Calculated properties

Crystal & Symmetry & Theory & Calculated bandgap [eV] \\
\hline
Sn6TeSe3S4 & P1, #1 & r2SCAN & 0.00 \\